Computed values

- Pb₂HfSnO₆ [I4/m, No. 87], +1.6% biaxial strain in the (100) plane, other dimensions held: GGA-PBEsol energy relative to the unstrained cell 7.900 meV/atom, mean in-plane stress, positive in tension 5.971 GPa
- ZrTi₃N₄ [Cmmm, No. 65], +1.6% biaxial strain in the (001) plane, other dimensions held: GFN1-xTB (tight binding) energy relative to the unstrained cell 8.873 meV/atom, mean in-plane stress, positive in tension 8.187 GPa
- cubic Mn₃Ga [Fm-3m, No. 225], +1% biaxial strain in the (001) plane: GGA-PBE (remark: not the ground state) net moment 0.98 μB/atom; vs observed: Mn3Ga (cubic D0_3, Fm-3m): saturation moment per atom = 0.133 μB (film, 300 K, on V-buffered MgO, possible atomic disorder)
- ScNbPb₂F₆ [Amm2, No. 38]: r2SCAN+rVV10 volume 15.8 Å³/atom
- HfGeSi [Fdd2]: optB88-vdW lowest optical phonon at the zone centre (negative if imaginary) 103.3 cm⁻¹
- Si₃Ge [P-4m2, No. 115]: PET-OMAD-S (machine-learned potential) volume 20.6 Å³/atom
- ZrPb₃S₈, sheet: HSE electron affinity 6.52 eV
- In₂Ga₂AlP₅ [R3m, No. 160]: PBE+D3(BJ) volume 22.5 Å³/atom